{"formula": "Tl2Bi2SnS6", "sg": "P-31m, no. 162", "xc": "r2SCAN+rVV10", "formation energy [eV/atom]": -0.45}
{"formula": "NbOsB", "sg": "Pbam, no. 55", "xc": "r²SCAN", "formation energy [eV/atom]": -0.59}
{"formula": "KCuSbBr6", "sg": "C2", "xc": "r2SCAN+U+rVV10", "formation energy [eV/atom]": -0.84}
{"formula": "C10H13NaO9", "sg": "P-1, no. 2", "xc": "r2SCAN+rVV10", "formation energy [eV/atom]": -0.71}
{"formula": "C18H9Cl2N3O3", "sg": "P-1, no. 2", "xc": "r2SCAN+rVV10", "formation energy [eV/atom]": -0.06}
{"formula": "Rb2Pd4U6S17", "sg": "P4/mnc, no. 128", "xc": "r²SCAN", "formation energy [eV/atom]": -1.47}
{"formula": "ordered LaNi2Sb0.5P1.5", "sg": "P-4m2, no. 115", "xc": "r²SCAN", "formation energy [eV/atom]": -0.90}
{"formula": "FeSbS", "sg": "Pbca", "xc": "r²SCAN", "formation energy [eV/atom]": -0.24}
{"formula": "Y2FeCoAl4", "sg": "Amm2, no. 38", "xc": "r²SCAN", "formation energy [eV/atom]": -0.41}
{"formula": "CaCoSi3", "sg": "I4mm, no. 107", "xc": "r²SCAN", "formation energy [eV/atom]": -0.42}
{"formula": "Hf4Ir3Cu", "sg": "I4/mmm, no. 139", "xc": "r²SCAN", "formation energy [eV/atom]": -0.81}
{"formula": "ordered Mg0.5Zn0.5Pd7", "sg": "P4/mmm, no. 123", "xc": "r²SCAN", "formation energy [eV/atom]": -0.21}
{"formula": "Ag(NH3)I", "sg": "P2_1/m, no. 11", "xc": "r2SCAN+rVV10", "formation energy [eV/atom]": -0.36}
{"formula": "CaY2Al", "sg": "Immm", "xc": "r²SCAN", "formation energy [eV/atom]": -0.14}
{"formula": "HfN", "sg": "P6_3/mmc, no. 194", "experiment": "HfN (NaCl type, Fm-3m): formation enthalpy -369.4 kJ/mol", "xc": "r²SCAN", "formation energy [eV/atom]": -1.92}
{"formula": "Rb3Pb2Br2Cl5", "sg": "I4/mmm, no. 139", "xc": "r2SCAN+rVV10", "formation energy [eV/atom]": -1.73}
{"formula": "NaSr2UF8", "sg": "I4/mmm", "xc": "r2SCAN+U", "formation energy [eV/atom]": -3.95}
{"formula": "LiYbNb2O6F", "sg": "I-4m2, no. 119", "xc": "r²SCAN", "formation energy [eV/atom]": -3.06}
{"formula": "Sc12Co6Ag", "sg": "Im-3", "xc": "r²SCAN", "formation energy [eV/atom]": -0.15}
{"formula": "Li2MoO3", "sg": "C2/m, no. 12", "xc": "r2SCAN+U", "formation energy [eV/atom]": -2.16}
{"formula": "Cs2KSn2Cl7", "sg": "I4/mmm, no. 139", "xc": "r2SCAN+rVV10", "formation energy [eV/atom]": -1.75}
{"formula": "Sr5Zn4Ga", "sg": "P4/mmm, no. 123", "xc": "r²SCAN", "formation energy [eV/atom]": -0.21}
{"formula": "Ti3InGa2", "sg": "P4/mmm, no. 123", "xc": "r²SCAN", "formation energy [eV/atom]": -0.43}
{"formula": "Ni5Cu2Al", "sg": "Pbam, no. 55", "xc": "r²SCAN", "formation energy [eV/atom]": -0.14}
{"formula": "La3PtGa10", "sg": "Pmmm, no. 47", "xc": "r²SCAN", "formation energy [eV/atom]": -0.74}
{"formula": "Ca3In2Ga3", "sg": "Cmcm, no. 63", "xc": "r²SCAN", "formation energy [eV/atom]": -0.55}
{"formula": "Lu3Ir3Ga8", "sg": "Immm", "xc": "r²SCAN", "formation energy [eV/atom]": -0.69}
{"formula": "C22H16Cd3N30S6", "sg": "P-1", "xc": "r2SCAN+rVV10", "formation energy [eV/atom]": 0.16}
{"formula": "Nb2VSn", "sg": "P4_2/mmc, no. 131", "xc": "r²SCAN", "formation energy [eV/atom]": -0.16}
{"formula": "Sc8Ga2Al", "sg": "Immm, no. 71", "xc": "r²SCAN", "formation energy [eV/atom]": -0.33}
{"formula": "Y3MgAgAu2Al2", "sg": "Amm2, no. 38", "xc": "r²SCAN", "formation energy [eV/atom]": -0.69}
{"formula": "MgZr2Nb", "sg": "P4/mmm", "xc": "r²SCAN", "formation energy [eV/atom]": 0.06}